Formula, Symmetry, System, Functional, Remark, Result
NbMoO5, Amm2, "-2.25% biaxial strain in the (001) plane, other dimensions held", CHGNet 0.3.0 (machine-learned potential), -, "strain energy 18.38 meV/atom; average in-plane normal stress (+ tensile, − compressive) -10.12 GPa"
NiPtW2, Pmmm, +1% biaxial strain in the (001) plane, PET-OMat-S (machine-learned potential), -, "strain energy 4.895 meV/atom; average in-plane normal stress (+ tensile, − compressive) 5.286 GPa"
ordered Sn0.125Si0.875, P-43m, "+1% biaxial strain in the (001) plane, other dimensions held", optB88-vdW, -, "strain energy 2.461 meV/atom; average in-plane normal stress (+ tensile, − compressive) 1.738 GPa"
In2GaBi3, C222, +0.8% biaxial strain in the (100) plane, PBEsol, doubtful, strain energy 0.836 meV/atom